Compound & Space group & System & Theory & Remark & Result \\
\hline
AlGa2InS6 & R3, rhombohedral & - & HSE06@PBE & - & theoretical band gap 2.15 eV \\
HfFe2PbO6 & R32, rhombohedral & - & PET-OMat-S (machine-learned potential) & - & volume 12.0 Å³ per atom \\
Pt2PdTiSi3Ge & Pm, monoclinic & -0.75% [001] uniaxial strain & PBEsol & - & density of states within about 0.2 eV of the Fermi level 0.521 states/eV per atom; energy relative to the unstrained cell 0.381 meV/atom; uniaxial stress, positive in tension -0.999 GPa \\
MoWN2 & P3m1, trigonal & - & r2SCAN & - & density of states within about 0.2 eV of the Fermi level 0.614 states/eV per atom \\
SnSiO4 & F-43m, cubic & at 2 gigapascals & PBEsol & - & volume 22.1 Å³ per atom \\
PbSnSSe & Pm, monoclinic & uniaxially strained by -2.25% along [010], zero transverse strain & LDA & doubtful: the k-points may have missed a band edge, or a crossing of bands & theoretical band gap 0.41 eV \\
Ge2SbScS5 & P3m1 & - & PBE & doubtful & electron effective mass 0.76 electron masses \\
Pb4MgSe3Te2 & R3m & - & PBE & - & volume 30.2 Å³ per atom \\